[GGA-PBEsol] cubic Ag₃PO₄, biaxially strained by +2.25% in the (001) plane, cell otherwise fixed: energy at which optical absorption first reaches 10 per micrometre = 3.402 eV, spectral reflectance at 589 nm = 15.11 %, refractive index n (λ = 589 nm) = 2.251, optical constant k at λ = 589 nm = 0.196, refractive index n (λ = 193 nm) = 1.784, optical constant k at λ = 193 nm = 0.947 [experiment: unstrained Ag3PO4 (cubic H2_1, P-43n): refractive index = 1.975 (at 589 nm)]
[rev-vdW-DF2] rock-salt CaO in Fm-3m: energy at which optical absorption first reaches 10 per micrometre = 4.199 eV, spectral reflectance at 589 nm = 11.61 %, refractive index n (λ = 589 nm) = 2.034, optical constant k at λ = 589 nm = 0.000, refractive index n (λ = 193 nm) = 2.177, optical constant k at λ = 193 nm = 0.755 [experiment: refractive index = 1.837 (lime, cubic, at 589 nm)]
[r²SCAN] Cu₂ScLuO₂Se₂ in P4mm, uniaxial [110] strain of -3%: energy at which optical absorption first reaches 10 per micrometre = 2.375 eV, spectral reflectance at 589 nm = 28.94 %, refractive index n (λ = 589 nm) = 3.321, optical constant k at λ = 589 nm = 0.154, refractive index n (λ = 193 nm) = 2.575, optical constant k at λ = 193 nm = 2.122
[GGA-PBEsol] NiAs-type BaO in P63/mmc, -2.4% biaxial strain in the (11-20) plane, other dimensions held: energy at which optical absorption first reaches 10 per micrometre = 3.727 eV, spectral reflectance at 589 nm = 16.48 %, refractive index n (λ = 589 nm) = 2.367, optical constant k at λ = 589 nm = 0.000, refractive index n (λ = 193 nm) = 2.429, optical constant k at λ = 193 nm = 1.032 [experiment: unstrained BaO (cubic, Fm-3m): refractive index = 1.9841 (single crystal, at 589 nm, 298 K)]
[mBJ] FeCsO₆I in P312, at 5 GPa: energy at which optical absorption first reaches 10 per micrometre = 2.898 eV, spectral reflectance at 589 nm = 13.01 %, refractive index n (λ = 589 nm) = 2.128, optical constant k at λ = 589 nm = 0.035, refractive index n (λ = 193 nm) = 1.557, optical constant k at λ = 193 nm = 0.836
[PBE0] Ag₂ScSbS₄ in P2/m: energy at which optical absorption first reaches 10 per micrometre = 2.841 eV, spectral reflectance at 589 nm = 31.34 %, refractive index n (λ = 589 nm) = 3.544, optical constant k at λ = 589 nm = 0.000, refractive index n (λ = 193 nm) = 1.686, optical constant k at λ = 193 nm = 2.589
[r²SCAN] ZnCN₂ in R3̄m: energy at which optical absorption first reaches 10 per micrometre = 4.481 eV, spectral reflectance at 589 nm = 15.08 %, refractive index n (λ = 589 nm) = 2.270, optical constant k at λ = 589 nm = 0.000, refractive index n (λ = 193 nm) = 1.972, optical constant k at λ = 193 nm = 1.344
[HSE06] ZnAuI₃ in C2/m, at the lattice parameters of InZnI₃ (remark: doubtful: a control may not isolate what it is meant to, or may not be quite as described): energy at which optical absorption first reaches 10 per micrometre = 3.498 eV, spectral reflectance at 589 nm = 14.22 %, refractive index n (λ = 589 nm) = 2.211, optical constant k at λ = 589 nm = 0.000, refractive index n (λ = 193 nm) = 2.113, optical constant k at λ = 193 nm = 1.287
[HSE06] ZnLi₂SiS₂Te₂ in C2: energy at which optical absorption first reaches 10 per micrometre = 3.499 eV, spectral reflectance at 589 nm = 18.93 %, refractive index n (λ = 589 nm) = 2.540, optical constant k at λ = 589 nm = 0.000, refractive index n (λ = 193 nm) = 2.414, optical constant k at λ = 193 nm = 1.458
[r²SCAN] Zn₂Mg₂SSe₂Te in Amm2: energy at which optical absorption first reaches 10 per micrometre = 3.475 eV, spectral reflectance at 589 nm = 18.75 %, refractive index n (λ = 589 nm) = 2.526, optical constant k at λ = 589 nm = 0.046, refractive index n (λ = 193 nm) = 2.089, optical constant k at λ = 193 nm = 1.921
[HSE06] InScY₂N₄ in I4̄m2: energy at which optical absorption first reaches 10 per micrometre = 2.719 eV, spectral reflectance at 589 nm = 25.67 %, refractive index n (λ = 589 nm) = 3.054, optical constant k at λ = 589 nm = 0.036, refractive index n (λ = 193 nm) = 2.302, optical constant k at λ = 193 nm = 1.558
[LDA] hexagonal CaH₂, starting from the P63/mmc structure: energy at which optical absorption first reaches 10 per micrometre = 2.216 eV, spectral reflectance at 589 nm = 25.15 %, refractive index n (λ = 589 nm) = 2.966, optical constant k at λ = 589 nm = 0.348, refractive index n (λ = 193 nm) = 1.078, optical constant k at λ = 193 nm = 1.478
[r²SCAN] MgBa₂SeO₆ in Fm3̄m, biaxially strained by +2.4% in the (001) plane, cell otherwise fixed: energy at which optical absorption first reaches 10 per micrometre = 5.928 eV, spectral reflectance at 589 nm = 13.45 %, refractive index n (λ = 589 nm) = 2.143, optical constant k at λ = 589 nm = 0.159, refractive index n (λ = 193 nm) = 2.357, optical constant k at λ = 193 nm = 0.432
[r²SCAN] CuC2N3 in Cmcm: energy at which optical absorption first reaches 10 per micrometre = 2.787 eV, spectral reflectance at 589 nm = 17.56 %, refractive index n (λ = 589 nm) = 2.442, optical constant k at λ = 589 nm = 0.000, refractive index n (λ = 193 nm) = 1.605, optical constant k at λ = 193 nm = 1.153
[r²SCAN] Rb2Ag2ZrSe4 in C222, at 4 GPa: energy at which optical absorption first reaches 10 per micrometre = 2.821 eV, spectral reflectance at 589 nm = 21.90 %, refractive index n (λ = 589 nm) = 2.760, optical constant k at λ = 589 nm = 0.002, refractive index n (λ = 193 nm) = 1.924, optical constant k at λ = 193 nm = 1.184
[GGA-PBEsol] GaCd₂CuS₄ in Pmn2₁: energy at which optical absorption first reaches 10 per micrometre = 2.349 eV, spectral reflectance at 589 nm = 25.69 %, refractive index n (λ = 589 nm) = 3.023, refractive index n (λ = 193 nm) = 2.275, optical constant k at λ = 193 nm = 1.823
[HSE06] Ca₅B₃O₉F in Cm, [100]–[010] shear strain: +4.5%: energy at which optical absorption first reaches 10 per micrometre = 7.878 eV, spectral reflectance at 589 nm = 5.902 %, refractive index n (λ = 589 nm) = 1.642, optical constant k at λ = 589 nm = 0.000, refractive index n (λ = 193 nm) = 1.854, optical constant k at λ = 193 nm = 0.001
[r²SCAN] Al₄InBN₆ in Cm: energy at which optical absorption first reaches 10 per micrometre = 4.169 eV, spectral reflectance at 589 nm = 15.11 %, refractive index n (λ = 589 nm) = 2.272, optical constant k at λ = 589 nm = 0.000, refractive index n (λ = 193 nm) = 2.637, optical constant k at λ = 193 nm = 0.870
[r²SCAN] post-perovskite MgGeO₃ in Cmcm, (100)-plane biaxial strain: -2%: energy at which optical absorption first reaches 10 per micrometre = 5.396 eV, spectral reflectance at 589 nm = 9.775 %, refractive index n (λ = 589 nm) = 1.910, optical constant k at λ = 589 nm = 0.000, refractive index n (λ = 193 nm) = 2.132, optical constant k at λ = 193 nm = 0.220 [experiment: unstrained MgGeO3 (phase not stated): refractive index = 1.759 (at 589 nm, greatest principal value)]
[TPSSh] ScKFr₂Cl₆ in Fm3̄m, at the lattice parameters of Fr₂KAlCl₆: energy at which optical absorption first reaches 10 per micrometre = 5.534 eV, spectral reflectance at 589 nm = 7.446 %, refractive index n (λ = 589 nm) = 1.750, optical constant k at λ = 589 nm = 0.000, refractive index n (λ = 193 nm) = 1.312, optical constant k at λ = 193 nm = 0.242
[SCAN] Na₂HCl in P4/mmm: energy at which optical absorption first reaches 10 per micrometre = 4.901 eV, spectral reflectance at 589 nm = 6.364 %, refractive index n (λ = 589 nm) = 1.675, optical constant k at λ = 589 nm = 0.000, refractive index n (λ = 193 nm) = 1.626, optical constant k at λ = 193 nm = 0.908
[HSE06] HgZn₅Te₆ in P1: energy at which optical absorption first reaches 10 per micrometre = 2.171 eV, spectral reflectance at 589 nm = 38.19 %, refractive index n (λ = 589 nm) = 4.203, optical constant k at λ = 589 nm = 0.354, refractive index n (λ = 193 nm) = 1.433, optical constant k at λ = 193 nm = 2.342
[GGA-PBEsol] Zn₂HgPbTe₄ in P3m1: energy at which optical absorption first reaches 10 per micrometre = 1.335 eV, spectral reflectance at 589 nm = 36.05 %, refractive index n (λ = 589 nm) = 3.846, optical constant k at λ = 589 nm = 0.757, refractive index n (λ = 193 nm) = 1.188, optical constant k at λ = 193 nm = 2.085
[r2SCAN+D3(BJ)] BaF₂ in P6₃/mmc, at 16 GPa: energy at which optical absorption first reaches 10 per micrometre = 8.118 eV, spectral reflectance at 589 nm = 6.784 %, refractive index n (λ = 589 nm) = 1.704, optical constant k at λ = 589 nm = 0.000, refractive index n (λ = 193 nm) = 1.867, optical constant k at λ = 193 nm = 0.000 [experiment: BaF2 (Fm-3m) at ambient pressure: refractive index = 1.49 (at 325 nm)]
[r²SCAN] SbInO₃ in Pnma: energy at which optical absorption first reaches 10 per micrometre = 2.984 eV, spectral reflectance at 589 nm = 18.42 %, refractive index n (λ = 589 nm) = 2.504, optical constant k at λ = 589 nm = 0.000, refractive index n (λ = 193 nm) = 2.366, optical constant k at λ = 193 nm = 1.313
[SCAN] hexagonal WSi2 in P6222: energy at which optical absorption first reaches 10 per micrometre = 1.391 eV, spectral reflectance at 589 nm = 54.70 %, refractive index n (λ = 589 nm) = 5.982, optical constant k at λ = 589 nm = 2.018, refractive index n (λ = 193 nm) = 2.549, optical constant k at λ = 193 nm = 3.635 [experiment: WSi2 (C11b, I4/mmm): refractive index = 3.793 (single crystal, at 400 nm, in the basal plane, reflectivity and ellipsometry)]
[r²SCAN] AcLi₂NaP₂ in P3̄m1, uniaxial [0001] strain of +1.6%: energy at which optical absorption first reaches 10 per micrometre = 1.818 eV, spectral reflectance at 589 nm = 32.05 %, refractive index n (λ = 589 nm) = 3.434, optical constant k at λ = 589 nm = 0.745, refractive index n (λ = 193 nm) = 1.338, optical constant k at λ = 193 nm = 2.418
[rev-vdW-DF2] HgBrI in Cmc2₁, at 2 GPa: energy at which optical absorption first reaches 10 per micrometre = 2.182 eV, spectral reflectance at 589 nm = 30.44 %, refractive index n (λ = 589 nm) = 3.423, optical constant k at λ = 589 nm = 0.347, refractive index n (λ = 193 nm) = 1.920, optical constant k at λ = 193 nm = 1.868
[GW (G₀W₀@HSE06)] LiNaRb₄B₂P₄ in Cm, at the lattice parameters of K₄NaLiB₂P₄: energy at which optical absorption first reaches 10 per micrometre = 3.830 eV, spectral reflectance at 589 nm = 14.29 %, refractive index n (λ = 589 nm) = 2.215, optical constant k at λ = 589 nm = 0.000, refractive index n (λ = 193 nm) = 1.977, optical constant k at λ = 193 nm = 1.014
[r²SCAN] Sr4PbSnS6 in C2/m: energy at which optical absorption first reaches 10 per micrometre = 2.167 eV, refractive index n (λ = 193 nm) = 1.456, optical constant k at λ = 193 nm = 1.262
[HSE06] HfK₂HF₅ in Amm2: energy at which optical absorption first reaches 10 per micrometre = 6.803 eV, spectral reflectance at 589 nm = 4.565 %, refractive index n (λ = 589 nm) = 1.543, optical constant k at λ = 589 nm = 0.000, refractive index n (λ = 193 nm) = 1.822, optical constant k at λ = 193 nm = 0.000
[DSH] Se in Cmcm: energy at which optical absorption first reaches 10 per micrometre = 2.188 eV, spectral reflectance at 589 nm = 35.15 %, refractive index n (λ = 589 nm) = 3.884, optical constant k at λ = 589 nm = 0.325, refractive index n (λ = 193 nm) = 1.624, optical constant k at λ = 193 nm = 0.873 [experiment: Se (amorphous): refractive index = 2.92 (at 589 nm, 298 K)]